Q: What does HSE06 hybrid DFT give for monoclinic ordered In0.5Ga0.5Al2PBi2 (Cm)?
A: The formation energy is -0.17 eV/atom.

Q: What does r2SCAN meta-GGA give for triclinic PbB2ZrSO5 (P1)?
A: The formation energy is -2.40 eV/atom.

Q: What does DFT-LDA give for orthorhombic OsCu5 (Cmmm) (remark: doubtful: it includes the strain energy of another functional's geometry)?
A: The formation energy is 0.29 eV/atom.

Task: estimate the OFR2 result for tetragonal ScPt2Sn (P4/mmm).
Answer: formation energy -0.84 eV/atom